## tetragonal Au₂PtTi₃ (P4/mmm)
r2SCAN results
formation energy: -0.54 eV per atom

## cubic FeRb₃H₆ (Fm-3m)
HSE06 results
formation energy: -0.01 eV per atom

## orthorhombic Sn₂BiScBa₂O₉ (Cmmm)
MACE-MPA-0 (machine-learned potential) results
volume: 14.2 Å³ per atom

## monoclinic Bi₄S₂TeSeCl₄ (Cm)
TASK results
calculated band gap: 2.05 eV